Computed values

hydroxylated monoclinic ZrO2(-111), with 4.5 bridging OH per nm², inhibitor layer of butanal (bound by butanal + H* → C4H9O*), 1.33 nm² cell; rev-vdW-DF2//r2SCAN+rVV10 (remark: r2SCAN+rVV10 missed its lab check on layers' densities and losses); number of molecules per unit area at saturation (until sites run out or further molecules gain over 0.5 eV less than the first) 3.0 molecules per nm²
α-quartz silica (space group No. 154), (As_Si + V_O) complex, net spin moment: 0 μB for charge +1, 1 μB for charge 0, metastable defect configuration for charge 0; HISS (remark: this method missed its lab check); (1+/0) defect level above the top of the valence band 5.89 eV; (1+/0) defect level below the bottom of the conduction band 3.08 eV
YSn2 (space group Cmcm), r2SCAN structure, axes c < a < b; HSE06 + Boltzmann transport with a constant mean free path (remark: not checked against measurements); [ρ(B) − ρ(0)]/ρ(0) (orbital, B ⊥ J, mean of three axes, Bλ = 100 T nm) 2.0 %; [ρ(B) − ρ(0)]/ρ(0) (orbital, B ⊥ J, mean of three axes, Bλ = 1000 T nm) 44 %; orbital LMR at B × MFP = 100 T nm (mean of three axes) 1.1 %; orbital LMR at B × MFP = 1000 T nm (mean of three axes) 21 %
SiCl3N(C(CH3)(NCH(CH3)2))(CH(CH3)2)* → SiCl2N(C(CH3)(NCH(CH3)2))(CH(CH3)2)* + Cl* on the Ni/Si-terminated NiSi(111) surface; optB88-vdW//rev-vdW-DF2 (remark: the same calculation in rev-vdW-DF2 missed its lab check; a lower, chelated state may have been missed); E_a from the adsorbed reactant 0.60 eV